Crystal & Symmetry & Theory & Remark & Mixing enthalpy with respect to P3m1 AlBN2 and P3m1 ScBN2 [meV per atom] \\
\hline
ScAlB2N4 & No. 156 & PET-MAD-S 1.6 (machine-learned potential) & doubtful: the cell and its end members may not have kept one structure & 40.89 \\